Calculated properties

glassy SrTiO3, reaction Sr-O + HCl → Sr-Cl + H-O of one molecule with one Sr-O bond, at one 2.48 Å bond picked for a low transition state, with the attacked Sr bonded to 7 O, and the leaving O to 1 Ti and 3 Sr at angles of 96°, 98° and 156° to the bond, in the product
functional: r²SCAN+rVV10
remark: a learned potential made the glass; other bonds change too; the molecule falls apart with no barrier; the attacked bond doesn't fully break
distance between the attacked Sr and the leaving O: 2.63 Å
internuclear distance r between the attacked strontium and the chlorine of the attacking molecule: 3.31 Å
d(Cl_molecule–H_transferred): 3.23 Å
O(leaving)–H(transferred) distance: 1.01 Å